crystal; symmetry; case; theory; remark; result
monoclinic PdS2; C2/m; at a temperature of 300 K; r2SCAN+rVV10; -; "lattice contribution to the thermal conductivity parallel to a 1.1 W m⁻¹ K⁻¹; lattice thermal conductivity along [010] 35 W m⁻¹ K⁻¹; phonon thermal conductivity parallel to c 14 W m⁻¹ K⁻¹"
monoclinic GaPdTeO6; C2/c; at a temperature of 600 K; DFT (r2SCAN); -; "lattice contribution to the thermal conductivity parallel to a 6.3 W m⁻¹ K⁻¹; lattice thermal conductivity along [010] 6.2 W m⁻¹ K⁻¹; phonon thermal conductivity parallel to c 5.1 W m⁻¹ K⁻¹"
Ba2NiN2; I4/mmm; at 300 K; DFT (r2SCAN); -; "lattice contribution to the thermal conductivity parallel to a 3.7 W m⁻¹ K⁻¹; lattice thermal conductivity along [010] 3.7 W m⁻¹ K⁻¹; phonon thermal conductivity parallel to c 3.7 W m⁻¹ K⁻¹"
monoclinic Ca3Li4Si2N6; C2/m; at a temperature of 600 K; DFT (r2SCAN); -; "lattice component of thermal conductivity (κ_l) 2.5 W m⁻¹ K⁻¹; isotopically pure lattice thermal conductivity 2.5 W m⁻¹ K⁻¹; phonon thermal conductivity κ_ph in grains of size 100 nm 2.3 W m⁻¹ K⁻¹; lattice thermal diffusivity 0.73 mm²/s; ρc_v 3.36 MJ/(m³ K); heat-capacity-weighted anharmonic phonon linewidth as a percentage of frequency 5.1"
YAsP4; P21/m; at 600 K; DFT (r2SCAN); -; "lattice component of thermal conductivity (κ_l) 3.9 W m⁻¹ K⁻¹; isotopically pure lattice thermal conductivity 3.9 W m⁻¹ K⁻¹; phonon thermal conductivity κ_ph in grains of size 100 nm 2.7 W m⁻¹ K⁻¹; lattice thermal diffusivity 2.0 mm²/s; ρc_v 1.89 MJ/(m³ K); heat-capacity-weighted anharmonic phonon linewidth as a percentage of frequency 2.1"
rhombohedral VMg2Y3S8; R-3m; at a temperature of 600 K; DFT (r2SCAN); -; "lattice component of thermal conductivity (κ_l) 2.7 W m⁻¹ K⁻¹; isotopically pure lattice thermal conductivity 2.7 W m⁻¹ K⁻¹; phonon thermal conductivity κ_ph in grains of size 100 nm 1.9 W m⁻¹ K⁻¹; lattice thermal diffusivity 1.5 mm²/s; ρc_v 1.73 MJ/(m³ K); heat-capacity-weighted anharmonic phonon linewidth as a percentage of frequency 4.7"
monoclinic AuSe2O5; C2/c; at a temperature of 300 K; r2SCAN+rVV10; -; "lattice component of thermal conductivity (κ_l) 2.7 W m⁻¹ K⁻¹; isotopically pure lattice thermal conductivity 2.7 W m⁻¹ K⁻¹; phonon thermal conductivity κ_ph in grains of size 100 nm 2.0 W m⁻¹ K⁻¹; lattice thermal diffusivity 1.2 mm²/s; ρc_v 2.17 MJ/(m³ K); heat-capacity-weighted anharmonic phonon linewidth as a percentage of frequency 2.5"
Na2NiO2; Cmc21; at 300 K; r2SCAN+U; -; "lattice component of thermal conductivity (κ_l) 10 W m⁻¹ K⁻¹; isotopically pure lattice thermal conductivity 10 W m⁻¹ K⁻¹; phonon thermal conductivity κ_ph in grains of size 100 nm 8.1 W m⁻¹ K⁻¹; lattice thermal diffusivity 3.4 mm²/s; ρc_v 2.90 MJ/(m³ K); heat-capacity-weighted anharmonic phonon linewidth as a percentage of frequency 1.9"
triclinic NbLi4KO5; P-1; at a temperature of 600 K; DFT (r2SCAN); -; "lattice contribution to the thermal conductivity parallel to a 2.0 W m⁻¹ K⁻¹; lattice thermal conductivity along [010] 1.6 W m⁻¹ K⁻¹; phonon thermal conductivity parallel to c 1.4 W m⁻¹ K⁻¹"
monoclinic ordered Mg0.5Cd0.5Te0.5Se0.5; Cc; at a temperature of 300 K; r2SCAN+rVV10; -; "lattice contribution to the thermal conductivity parallel to a 4.7 W m⁻¹ K⁻¹; lattice thermal conductivity along [010] 3.8 W m⁻¹ K⁻¹; phonon thermal conductivity parallel to c 4.3 W m⁻¹ K⁻¹"
tetragonal ordered Mg0.5Cd0.5GeP2; I-4; at a temperature of 300 K; DFT (r2SCAN); -; "lattice component of thermal conductivity (κ_l) 14 W m⁻¹ K⁻¹; isotopically pure lattice thermal conductivity 14 W m⁻¹ K⁻¹; phonon thermal conductivity κ_ph in grains of size 100 nm 5.0 W m⁻¹ K⁻¹; lattice thermal diffusivity 8.3 mm²/s; ρc_v 1.64 MJ/(m³ K); heat-capacity-weighted anharmonic phonon linewidth as a percentage of frequency 0.73"
tetragonal Al2GeTe; I-42d; at a temperature of 300 K; r2SCAN+rVV10; -; "lattice component of thermal conductivity (κ_l) 23 W m⁻¹ K⁻¹; isotopically pure lattice thermal conductivity 25 W m⁻¹ K⁻¹; phonon thermal conductivity κ_ph in grains of size 100 nm 7.7 W m⁻¹ K⁻¹; lattice thermal diffusivity 16 mm²/s; ρc_v 1.42 MJ/(m³ K); heat-capacity-weighted anharmonic phonon linewidth as a percentage of frequency 0.72"
triclinic CuSbO3F; P-1; at a temperature of 600 K; DFT (r2SCAN); -; "lattice component of thermal conductivity (κ_l) 3.6 W m⁻¹ K⁻¹; isotopically pure lattice thermal conductivity 3.7 W m⁻¹ K⁻¹; phonon thermal conductivity κ_ph in grains of size 100 nm 2.9 W m⁻¹ K⁻¹; lattice thermal diffusivity 1.2 mm²/s; ρc_v 3.17 MJ/(m³ K); heat-capacity-weighted anharmonic phonon linewidth as a percentage of frequency 4.5"
orthorhombic TaNaO3; Pnma; at a temperature of 300 K; DFT (r2SCAN); -; "lattice contribution to the thermal conductivity parallel to a 4.7 W m⁻¹ K⁻¹; lattice thermal conductivity along [010] 4.3 W m⁻¹ K⁻¹; phonon thermal conductivity parallel to c 4.7 W m⁻¹ K⁻¹"
trigonal Sr2BaSb2; P-3m1; at a temperature of 600 K; r2SCAN+rVV10; -; "lattice component of thermal conductivity (κ_l) 0.93 W m⁻¹ K⁻¹; isotopically pure lattice thermal conductivity 0.93 W m⁻¹ K⁻¹; phonon thermal conductivity κ_ph in grains of size 100 nm 0.77 W m⁻¹ K⁻¹; lattice thermal diffusivity 0.95 mm²/s; ρc_v 0.98 MJ/(m³ K); heat-capacity-weighted anharmonic phonon linewidth as a percentage of frequency 4.9"
trigonal WAlYO6; P-31c; at a temperature of 600 K; DFT (r2SCAN); -; "lattice contribution to the thermal conductivity parallel to a 3.7 W m⁻¹ K⁻¹; lattice thermal conductivity along [010] 3.7 W m⁻¹ K⁻¹; phonon thermal conductivity parallel to c 2.8 W m⁻¹ K⁻¹"
monoclinic RuO5P; C2/c; at a temperature of 600 K; DFT (r2SCAN); -; "lattice component of thermal conductivity (κ_l) 5.0 W m⁻¹ K⁻¹; isotopically pure lattice thermal conductivity 5.0 W m⁻¹ K⁻¹; phonon thermal conductivity κ_ph in grains of size 100 nm 4.1 W m⁻¹ K⁻¹; lattice thermal diffusivity 1.6 mm²/s; ρc_v 3.09 MJ/(m³ K); heat-capacity-weighted anharmonic phonon linewidth as a percentage of frequency 3.6"
tetragonal Sn2FeCaO6; P4_2/nmc; at a temperature of 600 K; r2SCAN+U; -; "lattice component of thermal conductivity (κ_l) 2.5 W m⁻¹ K⁻¹; isotopically pure lattice thermal conductivity 2.5 W m⁻¹ K⁻¹; phonon thermal conductivity κ_ph in grains of size 100 nm 2.2 W m⁻¹ K⁻¹; lattice thermal diffusivity 0.75 mm²/s; ρc_v 3.27 MJ/(m³ K); heat-capacity-weighted anharmonic phonon linewidth as a percentage of frequency 6.3"
monoclinic MnBiSe3; P2_1/m; at a temperature of 300 K; r2SCAN+rVV10; "metallic, and in good metals electrons carry most of the heat; the lattice part leaves out scattering by electrons, so may be too high"; "lattice contribution to the thermal conductivity parallel to a 0.54 W m⁻¹ K⁻¹; lattice thermal conductivity along [010] 0.95 W m⁻¹ K⁻¹; phonon thermal conductivity parallel to c 0.61 W m⁻¹ K⁻¹"
monoclinic Ni2CaO4; P2/c; at a temperature of 300 K; r2SCAN+U; -; "lattice component of thermal conductivity (κ_l) 7.7 W m⁻¹ K⁻¹; isotopically pure lattice thermal conductivity 7.8 W m⁻¹ K⁻¹; phonon thermal conductivity κ_ph in grains of size 100 nm 5.3 W m⁻¹ K⁻¹; lattice thermal diffusivity 2.7 mm²/s; ρc_v 2.81 MJ/(m³ K); heat-capacity-weighted anharmonic phonon linewidth as a percentage of frequency 2.0"
monoclinic SbS2; C2/m; at a temperature of 300 K; r2SCAN+rVV10; -; lattice thermal conductivity along [010] 3.4 W m⁻¹ K⁻¹
monoclinic AuLaO3; P2_1/m; at a temperature of 600 K; DFT (r2SCAN); -; "lattice contribution to the thermal conductivity parallel to a 3.8 W m⁻¹ K⁻¹; lattice thermal conductivity along [010] 6.6 W m⁻¹ K⁻¹; phonon thermal conductivity parallel to c 4.9 W m⁻¹ K⁻¹"
tetragonal SnGa2Te; I-42d; at a temperature of 300 K; r2SCAN+rVV10; -; "lattice component of thermal conductivity (κ_l) 9.3 W m⁻¹ K⁻¹; isotopically pure lattice thermal conductivity 9.5 W m⁻¹ K⁻¹; phonon thermal conductivity κ_ph in grains of size 100 nm 4.0 W m⁻¹ K⁻¹; lattice thermal diffusivity 6.9 mm²/s; ρc_v 1.35 MJ/(m³ K); heat-capacity-weighted anharmonic phonon linewidth as a percentage of frequency 1.2"
CaVO2; R-3m; at 600 K; r2SCAN+U; -; "lattice component of thermal conductivity (κ_l) 14 W m⁻¹ K⁻¹; isotopically pure lattice thermal conductivity 14 W m⁻¹ K⁻¹; phonon thermal conductivity κ_ph in grains of size 100 nm 10 W m⁻¹ K⁻¹; lattice thermal diffusivity 4.1 mm²/s; ρc_v 3.37 MJ/(m³ K); heat-capacity-weighted anharmonic phonon linewidth as a percentage of frequency 1.8"